Crystal	Symmetry	Theory	Result
MgB2C2	Cmce	r2SCAN	highest principal lattice thermal conductivity (LTC) at 300 K from an r2SCAN phonon BTE calculation 34.83 W m⁻¹ K⁻¹; lattice thermal conductivity enhancement on isotopic purification at 300 K (r2SCAN) 12.1 %
Bi2Ni2TiMg	R3m	r2SCAN	formation enthalpy -0.31 eV per atom